Simulation summary

| crystal | system | functional | remark | chemical shift ΔEb of the bromine 3d5/2 binding energy relative to bromine bonded to titanium in TiBr4 vapour [eV] | Br 3d5/2 CLS in the initial-state approximation, relative to Br bonded to Ti in isolated TiBr4 molecules [eV] | electronic relaxation part of the bromine 3d5/2 XPS shift, referenced to Br attached to Ti in TiBr4 vapour [eV] |
|---|---|---|---|---|---|---|
| bare α-Al2O3(0001) | Br atom (bonded to Ti) of intact adsorbed TiBr4, coverage 0.73 per nm² | r²SCAN ΔSCF on r²SCAN+rVV10 geometries | not checked against measurements; partly dissociated, with a bond stretched by over 18% | -2.42 | -1.20 | -1.22 |